Simulation summary

InGa4Bi (space group P6/mmm), (11-20) surface, 7.1 Å film by DFT (r2SCAN) => work function 4.1 eV
PdK4As2 (space group R-3m, #166), (0001) facet, 9.2 Å film by v2-sregTM => work function 2.4 eV
ZnFe4Hf5 (space group P4/mmm, #123), (110) facet, 4.4 Å film by hybrid DFT (HSE06) => work function 3.9 eV
Ga3Pt2Sc3, (10-10) film, about 12 Å thick (on the ordered crystal's own axes) by DFT-PBEsol => work function 3.7 eV
IrTa3Zr2 (space group P6_3/mmc, #194), (10-10) facet, 14.3 Å film by DFT (r2SCAN) => work function 3.9 eV
RhRu2 (space group P-3m1, #164), (10-11) facet, 9.2 Å film by OFR2 => work function 4.8 eV
Ir5Ti (space group Cmmm, #65), (100) facet, 7.6 Å film by hybrid DFT (HSE06) => work function 5.1 eV
Sn2Ag3Ni3 (space group R-3m, #166), (11-20) facet, 6.5 Å film by DFT (r2SCAN) => work function 4.6 eV
Ta6NbCo6 (space group R-3m), (10-11) surface, 8.4 Å film by DFT (r2SCAN) => work function 4.3 eV
GaGe2Sb (space group I-42d), (110) surface, 6.3 Å film by DFT (r2SCAN) (remark: doubtful) => work function 4.7 eV
LaSrSi3 (space group Cmcm, #63), (001) facet, 14.1 Å film by DFT-PBEsol => work function 3.2 eV
Ga2AuRhSr (space group P4/nmm, #129), (110) facet, 6.5 Å film by DFT-PBEsol => work function 3.7 eV
Pd2LaGeSb (space group P4/nmm, #129), (110) facet, 4.5 Å film by r2SCAN+SOC => work function 4.2 eV
Rh3Zr2Hf (space group Immm, #71), (001) facet, 14.9 Å film by SCAN+rVV10 => work function 4.1 eV
L12 AgPd3, (111) facet, 9.0 Å film by r2SCAN+SOC => work function 5.0 eV
SnInAu2 (space group R3m, #160), (11-20) facet, 7.9 Å film by DFT (LDA) => work function 4.4 eV
Ti2Pt (space group I4/mmm), (100) surface, 11.0 Å film by MS-PBEl => work function 3.7 eV
Mo2VNb (space group Fm-3m, #225), (110) facet, 6.6 Å film by DFT (r2SCAN) => work function 4.7 eV
SnGa5Ti4 (space group P4/m, #83), (110) facet, 17.9 Å film by HSEsol => work function 3.6 eV
Zn2NbMg (space group P4/mmm, #123), (110) facet, 8.3 Å film by hybrid DFT (HSE06) => work function 3.9 eV
NbYAsO (space group P4/nmm, #129), (100) facet, 9.8 Å film by DFT (r2SCAN) => work function 3.8 eV
Ga3Ag3Mg (space group R-3, #148), (10-11) facet, 12.2 Å film by DFT-PBEsol => work function 4.2 eV
InHf6N (space group R-3, #148), (11-20) facet, 8.4 Å film by hybrid DFT (HSE06) => work function 3.7 eV
Ru6Pt (space group C2/m), (100) surface, 13.3 Å film by vdW-DF => work function 4.4 eV
SnIrS4 (space group P2/m, #10), sheet, 1 layer by r2SCAN-L => work function 6.3 eV
GaNiRh2Sc4 (space group R-3m, #166), (10-10) facet, 5.2 Å film by DFT (r2SCAN) => work function 3.4 eV
Mo3W4Ta4 (space group C2/m, #12), (100) facet, 14.3 Å film by MGGAC => work function 3.9 eV
Ag2SbTe2Se (space group Cmc2_1, #36), (010) facet, 10.8 Å film by DFT (LDA) => work function 5.0 eV
hexagonal AlPdGd, (10-10) facet, 6.2 Å film by DFT (r2SCAN) => work function 2.8 eV
Ni3Sr2 (space group Cmce, #64), (110) facet, 4.5 Å film by DFT-PBEsol => work function 1.9 eV
Y2C, (10-11) film, about 9 Å thick, with Lu for the outermost Y by DFT-PBEsol => work function 2.9 eV
ThAu2In (space group Fm-3m), (110) surface, 12.5 Å film by hybrid DFT (HSE06) => work function 4.0 eV